DFT results

| Crystal | Space group | Method | Permittivity at 633 nm (ε1) | Permittivity at 633 nm (ε2) |
|---|---|---|---|---|
| La2Pt3Ge | Fmmm | r2SCAN | -4.2 | 15 |
| Mg3Zr2In3 | Pmmm | r2SCAN | 4.6 | 20 |
| VCrMnGa | F-43m, cubic | r2SCAN | 8.4 | 20 |
| HgIn3F3 | P21/m | r2SCAN+rVV10 | 7.7 | 8.8 |
| CaScBi2 | R-3m | r2SCAN+rVV10 | 2.5 | 11 |
| Sr2AgAu3Sb4 | P-4m2, tetragonal | r2SCAN+rVV10 | 8.5 | 16 |
| Hf5ZrAl3 | P63/mcm, hexagonal | r2SCAN | 4.8 | 17 |
| Sc4PdCu2Al | R-3m, rhombohedral | r2SCAN | -1.4 | 12 |
| Ti2Rh5Ir | Amm2, orthorhombic | r2SCAN | 15 | 40 |
| Sr4Pd3Ag | Pmm2 | r2SCAN | -2.1 | 13 |
| NbZn | P4/mmm | r2SCAN | 4.2 | 18 |
| ScMgInSn | Pmmm | r2SCAN | -11 | 25 |